Simulation summary

Sr₆AlIr₂O₁₂ (space group C2/m, monoclinic) was studied in DFT (r2SCAN), where its elastic constant C11 equals 240 GPa, its elastic constant C12 equals 103 GPa, its elastic constant C13 equals 80.5 GPa, its elastic constant C22 equals 239 GPa, its elastic constant C23 equals 82.2 GPa and its elastic constant C33 equals 257 GPa.
Y₅Rh₄Ge₁₀ (space group P4/mbm, tetragonal) was studied in DFT (r2SCAN), where its elastic constant C11 equals 207 GPa, its elastic constant C12 equals 66.9 GPa, its elastic constant C13 equals 74.1 GPa, its elastic constant C33 equals 199 GPa, its elastic constant C44 equals 45.0 GPa and its elastic constant C66 equals 62.7 GPa.
MgNiRh₂C (space group P4/mmm, tetragonal) was studied in DFT (r2SCAN), where its elastic constant C11 equals 398 GPa, its elastic constant C12 equals 136 GPa, its elastic constant C13 equals 121 GPa, its elastic constant C33 equals 340 GPa, its elastic constant C44 equals 74.9 GPa and its elastic constant C66 equals 96.9 GPa.
Within r²SCAN+rVV10, La4IrAsSe2 (space group P2/m) is found to have an elastic constant C11 of 128 GPa, an elastic constant C12 of 40.6 GPa, an elastic constant C13 of 52.6 GPa, an elastic constant C22 of 111 GPa, an elastic constant C23 of 47.0 GPa and an elastic constant C33 of 105 GPa.
Within r²SCAN+rVV10, Ba₂SiSe₄ (space group P2₁/m, monoclinic) is found to have an elastic constant C46 of -2.7 GPa.
GdNiO₂ (space group C2/m, monoclinic) was studied in r²SCAN+U, where its elastic constant C11 equals 182 GPa, its elastic constant C12 equals 69.5 GPa, its elastic constant C13 equals 92.5 GPa, its elastic constant C22 equals 178 GPa, its elastic constant C23 equals 91.4 GPa and its elastic constant C33 equals 243 GPa.
Sc4BiS2 (space group Cmcm) was studied in DFT (r2SCAN), where its elastic constant C44 equals 41.2 GPa, its elastic constant C55 equals 49.3 GPa and its elastic constant C66 equals 70.1 GPa.
PtAu₃ (space group C2/m, monoclinic) was studied in DFT (r2SCAN), where its elastic constant C11 equals 228 GPa, its elastic constant C12 equals 162 GPa, its elastic constant C13 equals 153 GPa, its elastic constant C22 equals 194 GPa, its elastic constant C23 equals 175 GPa and its elastic constant C33 equals 213 GPa.
Within r²SCAN+rVV10, C₆H₈Cl₂N₂O₂Zn (space group Pc, monoclinic) is found to have an elastic constant C11 of 35.2 GPa, an elastic constant C12 of 9.8 GPa, an elastic constant C13 of 18.9 GPa, an elastic constant C22 of 21.4 GPa, an elastic constant C23 of 9.6 GPa and an elastic constant C33 of 29.7 GPa.
Au₂Zn₂Al (space group Pmmn, orthorhombic) was studied in DFT (r2SCAN), where its elastic constant C44 equals 18.2 GPa, its elastic constant C55 equals 21.6 GPa and its elastic constant C66 equals 6.8 GPa.
Ti₂IrAu₂ (space group Cmmm, orthorhombic) was studied in DFT (r2SCAN) (remark: elastically unstable), where its elastic constant C11 equals 261 GPa, its elastic constant C12 equals 137 GPa, its elastic constant C13 equals 102 GPa, its elastic constant C22 equals 245 GPa, its elastic constant C23 equals 118 GPa and its elastic constant C33 equals 251 GPa.
BaPdScSe3 (space group Pnma) was studied in r²SCAN+rVV10, where its elastic constant C11 equals 76.2 GPa, its elastic constant C12 equals 38.3 GPa, its elastic constant C13 equals 37.9 GPa, its elastic constant C22 equals 87.4 GPa, its elastic constant C23 equals 33.0 GPa and its elastic constant C33 equals 86.5 GPa.
C₁₂H₈CuN₈NiO₄ (space group C2/c, monoclinic) was studied in r²SCAN+rVV10, where its elastic constant C44 equals 6.6 GPa, its elastic constant C55 equals 12.4 GPa, its elastic constant C66 equals 38.0 GPa, its elastic constant C15 equals -17.3 GPa, its elastic constant C25 equals -5.5 GPa and its elastic constant C35 equals -6.4 GPa.
LaIrPdAs₂ (space group P4/nmm, tetragonal) was studied in DFT (r2SCAN), where its elastic constant C11 equals 208 GPa, its elastic constant C12 equals 94.0 GPa, its elastic constant C13 equals 109 GPa, its elastic constant C33 equals 208 GPa, its elastic constant C44 equals 56.4 GPa and its elastic constant C66 equals 44.8 GPa.
MnGa₁₂ (space group Im-3m, cubic) was studied in DFT (r2SCAN), where its elastic constant C11 equals 133 GPa, its elastic constant C12 equals 34.2 GPa and its elastic constant C44 equals 37.4 GPa.
LaAs₂ (space group P2₁/c, monoclinic) was studied in r²SCAN+rVV10, where its elastic constant C44 equals 42.1 GPa, its elastic constant C55 equals 50.2 GPa, its elastic constant C66 equals 49.5 GPa, its elastic constant C15 equals -3.6 GPa, its elastic constant C25 equals -8.7 GPa and its elastic constant C35 equals 11.6 GPa.
Within DFT (r2SCAN), NiCu₈Au₂ (space group C2/m, monoclinic) is found to have an elastic constant C11 of 213 GPa, an elastic constant C12 of 154 GPa, an elastic constant C13 of 115 GPa, an elastic constant C22 of 201 GPa, an elastic constant C23 of 147 GPa and an elastic constant C33 of 235 GPa.
Within r²SCAN+rVV10, pentahydroborite (CaB₂O(OH)₆·2H₂O) is found to have an elastic constant C45 of 0.6 GPa, an elastic constant C46 of 0.8 GPa and an elastic constant C56 of -2.2 GPa.
LaRhC₂ (space group P4₁, tetragonal) was studied in DFT (r2SCAN), where its elastic constant C11 equals 245 GPa, its elastic constant C12 equals 83.5 GPa, its elastic constant C13 equals 94.2 GPa, its elastic constant C33 equals 329 GPa, its elastic constant C44 equals 38.8 GPa and its elastic constant C66 equals 49.1 GPa.
Within DFT (r2SCAN), BaMoTeO₅F₂ (space group P2₁/c, monoclinic) is found to have an elastic constant C46 of -0.2 GPa.
Within DFT (r2SCAN), Ba₃LaB₂₄ (space group P4/mmm, tetragonal) is found to have an elastic constant C11 of 426 GPa, an elastic constant C12 of 25.9 GPa, an elastic constant C13 of 25.6 GPa, an elastic constant C33 of 421 GPa, an elastic constant C44 of 111 GPa and an elastic constant C66 of 113 GPa.
Within r²SCAN+rVV10, GaSe₂ (space group P-1, triclinic) is found to have an elastic constant C11 of 82.5 GPa, an elastic constant C12 of 10.6 GPa, an elastic constant C13 of 8.6 GPa, an elastic constant C22 of 33.2 GPa, an elastic constant C23 of 21.5 GPa and an elastic constant C33 of 61.0 GPa.
Within r²SCAN+U, VSb₃(PO₄)₆ (space group P1, triclinic) is found to have an elastic constant C11 of 130 GPa, an elastic constant C12 of 16.7 GPa, an elastic constant C13 of 51.0 GPa, an elastic constant C22 of 131 GPa, an elastic constant C23 of 50.6 GPa and an elastic constant C33 of 113 GPa.
Within DFT (r2SCAN), MgMn3Rh4 (space group Pmmm) is found to have an elastic constant C44 of 66.7 GPa, an elastic constant C55 of 101 GPa and an elastic constant C66 of 97.5 GPa.
Within r²SCAN+rVV10, BiGeTe3 (space group C2/m) is found to have an elastic constant C46 of 3.9 GPa.
LaScPt₂ (space group R-3m, rhombohedral) was studied in DFT (r2SCAN), where its elastic constant C11 equals 155 GPa, its elastic constant C12 equals 81.9 GPa, its elastic constant C13 equals 76.9 GPa, its elastic constant C33 equals 97.0 GPa, its elastic constant C44 equals 36.4 GPa and its elastic constant C14 equals -2.3 GPa.
ordered Mg₀.₅Zn₀.₅S (space group I-42d, tetragonal) was studied in DFT (r2SCAN), where its elastic constant C11 equals 89.9 GPa, its elastic constant C12 equals 57.3 GPa, its elastic constant C13 equals 58.3 GPa, its elastic constant C33 equals 87.1 GPa, its elastic constant C44 equals 39.2 GPa and its elastic constant C66 equals 36.7 GPa.
Within DFT (r2SCAN), Cu₂InSe₂S (space group Cc, monoclinic) is found to have an elastic constant C44 of 16.3 GPa, an elastic constant C55 of 19.5 GPa, an elastic constant C66 of 26.2 GPa, an elastic constant C15 of 9.5 GPa, an elastic constant C25 of -9.0 GPa and an elastic constant C35 of 0.0 GPa.
Cu₆Zn₂Ga (space group C2/m, monoclinic) was studied in DFT (r2SCAN), where its elastic constant C11 equals 210 GPa, its elastic constant C12 equals 125 GPa, its elastic constant C13 equals 92.0 GPa, its elastic constant C22 equals 177 GPa, its elastic constant C23 equals 119 GPa and its elastic constant C33 equals 211 GPa.
Within DFT (r2SCAN), NiRh₅Pt₄ (space group P4/mmm, tetragonal) is found to have an elastic constant C11 of 423 GPa, an elastic constant C12 of 160 GPa, an elastic constant C13 of 202 GPa, an elastic constant C33 of 338 GPa, an elastic constant C44 of 140 GPa and an elastic constant C66 of 96.5 GPa.
Zr₅Rh (space group C2/m, monoclinic) was studied in DFT (r2SCAN), where its elastic constant C46 equals -13.8 GPa.
Within DFT (r2SCAN), La₂Ru₂Ga₂C (space group C2/m, monoclinic) is found to have an elastic constant C44 of 39.5 GPa, an elastic constant C55 of 41.9 GPa, an elastic constant C66 of 50.5 GPa, an elastic constant C15 of -19.9 GPa, an elastic constant C25 of -0.1 GPa and an elastic constant C35 of 1.7 GPa.